First-principles data

Compound  Space group  Case  Functional  Remark  Result
amorphous In-Ga oxide (In:Ga = 1:2)  -  O atom (bonded to 1 In and 2 Ga at 1.82 to 2.14 Å), defect-free, quenched sample 6  LAK on r2SCAN geometries  such values missed their lab check; a learned potential made the glass  ¹⁷O C_Q 3.96 MHz
hydroxylated α-Al2O3(0001), with 15.3 bridging OH per nm²  -  reaction O-H* + TiCp(NMe2)3 → O-Ti(C5H5)(NMe2)2* + HNMe2 (first ligand exchange), calculated in a cell of 1.37 square nanometers  HSE06-D3(BJ)//r2SCAN+rVV10  -  computed pre-reaction bandgap of the thin slab with surface states included 5.60 eV; highest occupied orbital energy E_HOMO of the unreacted slab (vacuum level at zero) -6.36 eV; vacuum-referenced LUMO level of the slab prior to the reaction -0.76 eV; computed thin-slab band gap including surface states at the transition state 3.80 eV
the reaction AlCpI2* → AlCpI* + I* on Al/Cu-terminated η2-CuAl(001) (axes b < c < a)  -  -  harmonic transition-state theory on rev-vdW-DF2  this method missed its lab check on barriers; an adsorbate's ring lies on the surface, and has nearly left its metal; the barrier may be too low, as DFT didn't follow the whole path  log10 kf(200 °C) in s⁻¹ 10.0; log10 kf(300 °C) in s⁻¹ 10.8; log10 kf(400 °C) in s⁻¹ 11.4
GaAs  No. 216  C substituting for Ga at the As-core vacancy-type Frank partial dislocation, b = 1/3⟨111⟩, line direction ⟨110⟩, stacking fault on (111), lowest-energy core structure found, one defect per 16.0 Å of dislocation line  HSE06 on r2SCAN geometries  the same calculation in r2SCAN missed its lab check in Si; the clean core has a lower form, which was corrected for  dislocation binding energy for a Fermi level 0.26 eV above the valence band maximum, positive if attractive 1.04 eV; dislocation binding energy for a Fermi level 1.22 eV above the valence band maximum, positive if attractive 1.84 eV
SiCl3⁺ + hmds + 2 e⁻ channel of gas-phase electron-impact ionization of SiCl3(hmds)  -  hmds: bis(trimethylsilyl)amido  B2GP-PLYP-D3(BJ)//ωB97X-D3(BJ)  not checked against measurements  0 K thermochemical limit for the reaction 12.75 eV
2H-WSe2  -  vacancy–N defect pair (V_Se–N_Se), 2H polytype, lattice parameters from experiment, C3v defect in the +1 charge state  RPBE  -  mean N–W distance (defect N to 3 W neighbours) 1.957 angstrom
scission of surface-bound CH2CCHC into surface-bound CH2C and CHC on Ir(111) predosed with N to 3.9 atoms/nm²  -  1.03 nm² of surface per periodic cell  optB88-vdW//rev-vdW-DF2  not checked against measurements  reaction energy with each species adsorbed separately 0.46 eV
TiSi  Pnma  antisite disorder, long-range order parameter 0.50, where 1 is ordered and 0 random, begun with parallel moments  r2SCAN on PBEsol geometries  the lattice partly rebuilt itself on relaxing; a cell changed shape, which a film might not allow; this functional tends to overestimate metals' moments; relaxed without spin  Fermi-level DOS per atom 0.61 states/(eV atom); ΔE per atom with respect to the ideal crystal 0.390 eV atom⁻¹
AlN  -  vacancy–Si defect pair (V_N–Si_Al), spin-polarized, total moment 1 μB at charge state -1 and 0 μB at charge state -2, not the lowest-energy structure but a metastable one at charge state -1  DD-r2SCAN  one charge is never the lowest (negative U)  ε(-1/-2) − Ev 5.12 eV; Ec − ε(-1/-2) 1.52 eV
orthorhombic (Pca2_1) Hf0.5Zr0.5O2(001) ferroelectric capacitor with Ti-terminated TiN(111) electrodes at zero bias  -  8 cation planes thick, ordered alloy, rock-salt TiN strained to fit the film, abrupt single-domain model, polarization counted from cubic fluorite, with W in place of all the outermost cations and 1 O added for each outermost cation at its top interface, polarized toward the top interface, at the interface that the polarization points toward  r2SCAN+rVV10  not checked against measurements; the film reconstructed here  film–electrode spacing, measured from the outermost cations to the first electrode plane 2.77 angstrom; interface-plane rumpling on the electrode side 0.38 angstrom; Bader charge summed over the near half of the electrode, per interface area 11.19 e/nm²; mean QTAIM charge of the outermost O atoms in the film -1.21 e; signed distance from the film's outermost cation plane to its outermost oxygen atom (outward positive) 1.84 angstrom
amorphous In-Ga-Zn oxide (In:Ga:Zn = 2:1:2)  -  Zn atom (bonded to 3 O and 1 H; to 4 O without the defect; 1.78 Å from the defect) at an O vacancy holding two H (charge 0; as two H on metals; the missing O was bonded to 1 In, 1 Ga and 1 Zn; nearest metals Ga at 1.7 Å, Zn at 2.1 Å, In at 2.2 Å, Zn at 3.4 Å and Ga at 3.5 Å)  LAK on r2SCAN geometries  such values missed their lab check; a learned potential made the glass  C_Q (e²qQ/h) of ⁶⁷Zn -29.6 MHz
bare monoclinic ZrO2(-111)  -  surface Zr atom (bonded to 6 O, and to N of the adsorbate; 0.8 Å below the adsorbate-free surface's top heavy atom; one of 2 alike) beside intact adsorbed Ta(NMe2)5, coverage 0.75 per nm²  HSE06 ΔSCF on r2SCAN+rVV10 geometries  its lab check passed, but had no case like this; partly dissociated, with a bond stretched by over 18%; less sure for a transition metal in a compound  Zr 3d5/2 binding energy shift relative to the substrate peak -0.16 eV
reaction Al(EtCp)(CH3)2* → Al(EtCp)(CH3)* + CH3* on Al/Ir-terminated IrAl(110)  -  -  harmonic transition-state theory on optB88-vdW//rev-vdW-DF2  the same calculation in rev-vdW-DF2 missed its lab check on barriers; an adsorbate's ring lies on the surface, and has nearly left its metal  log10 kf(200 °C) in s⁻¹ 9.5; log10 kf(300 °C) in s⁻¹ 10.1; log10 kf(400 °C) in s⁻¹ 10.6; log10 of the backward rate constant in site⁻¹ s⁻¹ at 300 °C and unit coverages 5.9
V on Ti's site in amorphous Ti42Si8N50  -  mean over sites  r²SCAN  a learned potential made the glass  QTAIM charge of V 1.46 e; VB(V) 9.7 Å³; local magnetic moment of V 1.40 μ_B; distance between V and the closest atom 1.97 angstrom
non-crystalline GeS2  -  one triplet O2 molecule, saddle point at a single cell's diffusion bottleneck, whose center is 2.62 Å from the closest atom of the guest-free glass, closest contact d(O–S) = 2.84 Å  r2SCAN+rVV10  a learned potential made the glass; the search can miss sites where the gas takes an electron or reacts; the top is approximate, as no saddle converged  QTAIM charge of the molecule -0.08 e; ratio of the molecule's spin magnetic moment to its gas-phase value 0.98; molecular bond distance d_mol 1.230 angstrom; largest single-atom displacement of the glass network 0.61 angstrom; strain energy of the glass network 0.17 eV
gaseous MoCl(OEt)  -  name: chloro(ethoxo)molybdenum  G0W0@ωB97X-D3(BJ)//ωB97X-D3(BJ)  not checked against measurements  BE of occupied level 19 (levels counted from the highest, degeneracies grouped) 23.8 eV; BE of occupied level 20 (levels counted from the highest, degeneracies grouped) 24.3 eV; BE of occupied level 21 (levels counted from the highest, degeneracies grouped) 30.4 eV